Simulation summary

Q: What does OFR2 give for AsBiHf$_4$Sb$_2$Ti$_4$ in Amm2?
A: The volume is 19.4 Å³/atom.

Q: What does HSE give for TiRu5 in Cmmm?
A: The volume is 13.8 Å³/atom.

Q: What does r2SCAN+SOC give for CGeSi$_3$Sn$_5$ in Cm (at 1.5 GPa)?
A: The volume is 24.4 Å³/atom.

Task: estimate the LDA result for 1T-S$_2$V in P-3m1.
Answer: volume 15.5 Å³/atom